DFT results

monoclinic BiTe2 (C2/m, #12) was studied in HSE06+D3(BJ), where its calculated smallest direct gap equals 0.728 eV.
Within r2SCAN+SOC, cubic CaZnAgIn (F-43m, #216) (at the lattice parameters of CaAuAgIn) is found to have a density of states within about 0.2 eV of the Fermi level of 0.307 states/eV per atom and a mean Fermi velocity of 9.181 10⁵ m/s.